{"compound": "AlAs", "space_group": "#216", "system": "As primary knock-on atom (PKA), single 32.6 eV recoil event in a 144-atom cell at 0 K, 4-fold Al coordination, launched ~3° from [110] and 33° from the vector to a bonded neighbour, initial line of flight passing 0.2 Å from the As atom 4.0 Å ahead", "method": "PBEsol on r2SCAN geometries", "remark": "not checked against measurements", "maximum potential energy along the trajectory relative to the perfect crystal [eV]": 21.27}
{"compound": "BN", "system": "B primary knock-on atom (PKA), h-BN structure, bonded to 3 N, 192-atom cell, 0 K, r2SCAN+rVV10 lattice parameters, PKA direction [-1 0.31 0.69 0.57] in four-index notation, 47° off-bond, 0.8 Å impact parameter on the N atom 4.0 Å ahead, individual trajectory, recoil energy 42.8 eV", "method": "r2SCAN molecular dynamics", "PE at 22.73 fs, referenced to the perfect lattice [eV]": 25.85, "PE at 34.48 fs, referenced to the perfect lattice [eV]": 32.83, "PE at 50.63 fs, referenced to the perfect lattice [eV]": 32.67, "PE at 77.72 fs, referenced to the perfect lattice [eV]": 33.87, "PE at 113.78 fs, referenced to the perfect lattice [eV]": 30.51, "PE at 172.07 fs, referenced to the perfect lattice [eV]": 28.57}
{"compound": "GaN", "space_group": "#186", "system": "Ga primary knock-on atom (PKA), wurtzite, PKA bonded to 4 N, 192-atom supercell at 0 K, recoil direction [-0.73 1 -0.27 -0.28], 43° from the direction to a bonded neighbor, impact parameter 1.0 Å with the N atom 3.6 Å ahead, single trajectory at a PKA energy of 61.6 eV", "method": "PBEsol on r2SCAN geometries", "remark": "not checked against measurements", "maximum potential energy along the trajectory relative to the perfect crystal [eV]": 43.85}